Calculated properties

surface reaction CH₃C(CH)(O)O_ads → CH₃C(O)O_ads + CH_ads over Ru(10-11) by RPBE//rev-vdW-DF2 (remark: not checked against measurements) -> reaction energy (each species adsorbed separately) -1.84 eV
surface reaction Al(CH₃)Cl_ads → AlCl_ads + CH₃_ads over Mo(110) by rev-vdW-DF2 (remark: this method puts whole depositions too far uphill; a pose with a barely broken bond is lower) -> reaction energy (each species adsorbed separately) -0.71 eV
RhCl₃* → RhCl₂* + Cl* on Rh(211) by optB88-vdW//rev-vdW-DF2 (remark: this method puts whole depositions too far uphill) -> reaction energy (each species adsorbed separately) -0.44 eV
non-crystalline SiO₂ with 4.1 surface OH groups per square nanometer, reaction O-H* + HfCp(NMe2)3 → O-Hf(C5H5)(NMe2)2* + HNMe2 (HfCp(NMe2)3 = (cyclopentadienyl)tris(dimethylamido)hafnium) at a full inhibitor layer of trimethoxy(propyl)silane (bound by Si(nPr)(OMe)3 + H* → SiC5H13O2* + CH4O; 2.8 per nm²), 1.45 nm² cell by optB88-vdW//r²SCAN+rVV10 (remark: not checked against measurements; one patch of a glass that a learned potential made; the slab has a lower form) -> reaction energy (from the separated reactants to the separated products) 1.14 eV